Calculated properties

Randomly placed Ti vacancies in TiN in Fm-3m (2.9 per 100 lattice sites, or 6% of the Ti sites) was studied in GGA-PBEsol, where its mass density equals 5.31 g cm⁻³ and its relative volume difference from the pristine crystal with the same number of sites (uncertain by 0.5 percentage points or more) equals -0.9 %.